Simulation summary

alpha-Al₂O₃, carbon-oxygen pair (C_{Al}–Oᵢ), charge +2, spin 1/2, about C1 symmetry, nucleus: O with 1 O at 1.40 Å and 1 C at 1.41 Å, part of the defect, 2.08 Å from the atom with the most spin; DD-PBE0 on HSE06 geometries (remark: the sign means little, as η is near 1); ¹⁷O NQCC 17.9 MHz
baddeleyite-type HfO₂, molybdenum interstitial (Moᵢ), charge +3, spin 1/2, about C1 symmetry, nucleus: O with 1 Mo at 2.04 Å and 4 Hf at 2.13 to 2.50 Å, 2.04 Å from the atom with the most spin; r2SCAN on HSE06 geometries; ¹⁷O NQCC -2.90 MHz; spin-up minus spin-down electron count in the atom's Voronoi cell 0.043 electrons
rutile TiO₂, iron at the titanium position (Fe_{Ti}), charge 0, spin 2, about D2h symmetry, nucleus: O with 1 Fe at 1.87 Å and 2 Ti at 1.94 to 2.07 Å, 1.87 Å from the atom with the most spin, mean of 4 alike; r2SCAN on HSE06 geometries; ¹⁷O NQCC -4.29 MHz; spin-up minus spin-down electron count in the atom's Voronoi cell 0.071 electrons
monoclinic ZrO2 (P21/c), vacancy of O next to a vacancy of Zr, charge -1, spin 1/2, on the O site with 3 Zr at a mean 2.09 Å, about C1 symmetry, nucleus: O with 2 Zr at 2.15 to 2.22 Å, with the most spin; r2SCAN on HSE06 geometries (remark: this charge is never the stable one); ¹⁷O NQCC -14.5 MHz; spin-up minus spin-down electron count in the atom's Voronoi cell 0.849 electrons
α-quartz SiO2 (P3221), Al on Si's site next to N on O's site, charge +1, spin 1/2, about C1 symmetry, nucleus: O with 2 Si at 1.59 to 1.63 Å, 2.73 Å from the atom with the most spin; r2SCAN on HSE06 geometries; ¹⁷O NQCC -5.08 MHz; spin-up minus spin-down electron count in the atom's Voronoi cell 0.024 electrons
monoclinic Ga₂O₃, nitrogen interstitial (Nᵢ), charge 0, spin 1/2, about C1 symmetry, nucleus: O with 1 N at 1.32 Å and 1 Ga at 1.90 Å, 1.32 Å from the atom with the most spin; PBEsol on HSE06 geometries (remark: the sign means little, as η is near 1); ¹⁷O NQCC 10.5 MHz
ordered Hf₀.₅Zr₀.₅O₂ (No. 7), oxygen self-interstitial (Oᵢ), polar orthorhombic phase, Hf and Zr in alternate (001) planes, charge +1, spin 1/2, about C1 symmetry, nucleus: O with 1 O at 1.31 Å, 1 Hf at 2.14 Å and 1 Zr at 2.21 Å, part of the defect and with the most spin; PBEsol on HSE06 geometries (remark: this charge is never the stable one; the sign means little, as η is near 1); ¹⁷O NQCC -12.9 MHz
rutile GeO₂ (No. 136), fluorine-vacancy pair (F_{O}–Vac_{Ge}), charge -2, spin 1/2, about Cs symmetry, nucleus: O with 2 Ge at 1.77 to 1.78 Å, 2.79 Å from the atom with the most spin, mean of 2 alike; HSE06 (remark: the sign means little, as η is near 1); ¹⁷O NQCC -6.91 MHz; asymmetry of the EFG tensor 0.91